Within HISS, CrCo₂Ni₉ (P4/mmm, tetragonal) is found to have a magnetic moment of 1.1 μB per atom.

Within vdW-DF-C09, V6C3B (R3) (remark: doubtful: it includes the strain energy of another functional's geometry) is found to have a formation energy of -0.5 eV per atom.